{"formula": "HfPtSi", "sg": "F-43m", "xc": "DFT (r2SCAN)", "formation energy from the elements [eV/atom]": -1.13}
{"formula": "ilmenite-type ZnSnO3", "sg": "R-3", "case": "+2.4% uniaxial strain along [0001]", "xc": "WC", "remark": "without LO-TO splitting", "highest Γ-point phonon frequency [cm⁻¹]": 595}
{"formula": "Ta₆O", "sg": "C2/m", "case": "pressurized to 15 GPa", "xc": "DFT (r2SCAN)", "distance from oxygen to the furthest atom in its first coordination sphere [Å]": 2.214, "volumetric change [%]": -5.674}
{"formula": "Fr₂NaScBr₂Cl₄", "sg": "I4/mmm", "xc": "DFT-PBEsol", "C13 [GPa]": 9.62, "C33 [GPa]": 40.64, "C44 [GPa]": 8.75, "Poisson's ratio ν_H in the Hill approximation": 0.265, "longitudinal sound velocity v_l (polycrystalline) [km/s]": 2.832, "transverse acoustic velocity v_T in polycrystalline form [km/s]": 1.600}
{"formula": "K2ThSnS4", "sg": "P2/m", "case": "on the lattice of Rb2ThSnS4", "xc": "DFT (r2SCAN)", "remark": "without LO-TO splitting", "highest Γ-point phonon frequency [cm⁻¹]": 280}
{"formula": "K₂BaSnI₆", "sg": "R3", "case": "uniaxial strain ∥ [11-20]: +1.6%, transverse dimensions constant", "xc": "DFT (r2SCAN)", "calculated E_g (direct) [eV]": 3.257}
{"formula": "Al₂SSe₂", "sg": "Cm", "xc": "PET-OMAD-S (machine-learned potential)", "bulk elastic modulus [GPa]": 30}
{"formula": "Be₂PN₃", "sg": "Cmc2₁", "case": "ε_[001] = +0.75%, uniaxial", "xc": "DFT (r2SCAN)", "static dielectric constant ε_0": 8.7}